r2SCAN run on rhombohedral MgLa2GeO6 (R-3), iron atom occupying a magnesium lattice site, 1 out of 4 finished: substitution energy = 3.76 eV
PBEsol run on orthorhombic PdPt3Ge2 (Pmc21), neutral vacant platinum site (site 1 of 3), vs. pure elements, 24 atoms/cell finished: defect formation energy = 0.75 eV
r2SCAN+rVV10 run on W3MoCr2 (P4/mmm), (101) surface, 8.7 Å film finished: density of states within about 0.2 eV of the Fermi level = 0.891 states/eV per atom
HSE06 run on orthorhombic SrMg2O3 (Immm), (010) face, film thickness 4.1 Å finished: calculated band gap = 4.36 eV
r2SCAN run on monoclinic ZrPd6Au2 (C2/m), neutral vacant zirconium site, 36-atom supercell finished: mean outward shift of the defect site's first shell of neighbours = -0.027 Å, largest shift of a host atom = 0.079 Å
r2SCAN run on HfZr2TiN4 (C2/m) finished: volume = 11.4 Å³ per atom
HSE06+D3(BJ) run on rhombohedral BiGaSnTe (R3m), silicon atom occupying a tin lattice site, 1 out of 7 finished: density of states within about 0.4 eV of the Fermi level = 0.053 states/eV per atom
PBEsol run on Zr3CoAl3Sn2 (P-62m) finished: transverse speed of sound in a polycrystal = 3.073 km/s, elastic Debye temperature = 384.9 K
r2SCAN run on monoclinic In4Al3AsSb6 (Cm), neutral native arsenic interstitial, 42-atom supercell finished: calculated widest gap near the Fermi level = 0.843 eV, calculated gap between filled and empty levels = 0.000 eV
r2SCAN run on MgY2Se3 (I4/mmm), (100) surface, 7.9 Å film finished: mean distance to the nearest neighbour = 2.739 Å, distance between the film's outermost nuclei = 6.308 Å, shortest distance between two atoms = 2.591 Å
PET-OMAD-S (machine-learned potential) run on orthorhombic ordered Zr2Se0.25S0.75 (Imm2) finished: shear modulus (Hill average) = 48.53 GPa, Young's modulus (Hill average) = 126.8 GPa, highest zone-centre vibration of the computed cell = 326.4 cm⁻¹, energy of mixing from Zr2S and Zr2Se in the P63/mmc structure = 6.726 meV/atom, Poisson's ratio (Hill average) = 0.306, longitudinal speed of sound in a polycrystal = 5.276 km/s
HSE06 run on cubic BaTaO3 (Pm-3m) finished: density of states within about 0.4 eV of the Fermi level = 0.201 states/eV per atom, shear modulus (Hill average) = 98.43 GPa, Young's modulus (Hill average) = 253.4 GPa, elastic constant C11 = 379.6 GPa, elastic constant C12 = 107.8 GPa, elastic constant C44 = 79.14 GPa
r2SCAN+SOC run on Ti3MoPt (Cmcm) (remark: doubtful: it includes the strain energy of another functional's geometry) finished: energy of formation = -0.58 eV per atom
r2SCAN run on RhSi3As2 (P1), Pt substituting for Rh (site 2 of 2), 1 in 6 finished: lattice constant a = 5.212 Å, lattice constant b = 5.695 Å, lattice constant c = 7.843 Å, mean distance from the doped site to its 6 nearest neighbours = 2.479 Å, change in volume per atom = 0.832 %
vdW-DF3-opt1 run on tetragonal NiCu2Al3 (P4/mmm), (110) face, film thickness 10.4 Å (remark: doubtful: it includes the strain energy of another functional's geometry) finished: surface energy = 1.30 J/m²
r2SCAN run on Hf6TiC5N2 (Cm), neutral N vacancy (next to 3 Hf and 3 Ti), 42-atom cell finished: mean outward shift of the defect site's first shell of neighbours = 0.117 Å, largest shift of a host atom = 0.170 Å
EV93 run on tetragonal CoAgAl (I4mm) finished: density of states within about 0.2 eV of the Fermi level = 0.487 states/eV per atom, mean Fermi velocity = 4.302 10⁵ m/s
rigid-ion Morse (force field) run on monoclinic ordered Zr0.5Ti0.5O2 (Cm) finished: energy of mixing from TiO2 and ZrO2 in the C2/m structure = 36.16 meV/atom
PET-MAD-S 1.6 (machine-learned potential) run on monoclinic Pb4Cd2Te5Se (C2/m) (remark: doubtful: the cell and its end members may not have kept one structure) finished: energy of mixing from Pb2CdSe3 and Pb2CdTe3 in the Immm structure = 7.279 meV/atom
HSEsol run on rhombohedral Cd3Zn2S2Se3 (R3m), (11-20) face, film thickness 6.1 Å finished: calculated smallest direct gap = 2.605 eV
PBEsol run on PdAg15 (P-6m2), neutral Ag vacancy (site 1 of 5), 32-atom cell, Ag-rich (remark: doubtful) finished: defect formation energy = 0.84 eV
HSE06 run on Cs2AgVS4 (Fddd), (010) surface, 13.9 Å film finished: mean distance to the nearest neighbour = 2.514 Å, distance between the film's outermost nuclei = 12.65 Å, shortest distance between two atoms = 2.129 Å
r2SCAN run on tetragonal CaMgPt2Al (I-4m2), (100) face, film thickness 6.1 Å (remark: doubtful) finished: work function = 3.83 eV
MS2 run on tetragonal Cd2PbGeP4 (I-4) finished: volume = 24.8 Å³ per atom
MACE-MPA-0 (machine-learned potential) run on tetragonal Pd12Au3Sb (P4/mmm), platinum atom occupying a gold lattice site (site 1 of 2), 1 out of 6 finished: substitution energy = 0.13 eV
MACE-MPA-0 (machine-learned potential) run on orthorhombic TaIrSi (Pnma), zirconium atom occupying a tantalum lattice site, 1 out of 8 finished: substitution energy = -1.03 eV
HISS run on MnGa2S3Te (P1), neutral S vacancy (site 2 of 3), 35-atom cell finished: calculated widest gap near the Fermi level = 2.693 eV, calculated gap between filled and empty levels = 2.693 eV, net spin moment of the cell = 25 μB, largest spin moment on one atom = 4.537 μB
BLYP run on Ag2Cu3NiSn2 (Pmm2), neutral Cu-on-Sn antisite (site 1 of 2), 32-atom cell finished: density of states within about 0.4 eV of the Fermi level = 0.386 states/eV per atom
HSE06+D3 run on HfS2 (R-3m) finished: calculated smallest direct gap = 2.832 eV
r2SCAN run on cubic PdP3 (Im-3), sulfur atom occupying a phosphorus lattice site, 1 out of 24 finished: lattice constant a = 8.197 Å, mean distance from the doped site to its 4 nearest neighbours = 2.393 Å, change in volume per atom = 0.643 %
r2SCAN run on tetragonal CaLa2Zn3 (P4/mmm) finished: elastic constant C33 = 68.02 GPa, elastic constant C44 = 30.16 GPa, Poisson's ratio (Hill average) = 0.258, longitudinal speed of sound in a polycrystal = 3.716 km/s, transverse speed of sound in a polycrystal = 2.122 km/s, elastic Debye temperature = 237.3 K
r2SCAN+D3(BJ) run on monoclinic Zr4O4TeS3 (Cm) (remark: doubtful: the gap is so narrow that the bands may be inverted) finished: mean electron mass = 0.98 electron masses